Computed values

Task: estimate the BLYP result for the neutral Ni(Ti) defect in G-phase Ti6Ni7Al16 (29-site supercell, all Δμ = 0 relative to the elemental phases) (remark: doubtful: it includes the strain energy of another functional's geometry).
Answer: energy of formation 0.26 eV